Computed values

Crystal  Space group  System  Method  Remark  Result
rock salt cadmium(II) selenide  -  -  PBEsol  -  average Fermi velocity 4.367 10⁵ m/s
GeSi₂N₄  P2₁/m, No. 11  +1.6% biaxial strain in the (001) plane, other dimensions held  PBE  doubtful  elastic strain energy 8.154 meV atom⁻¹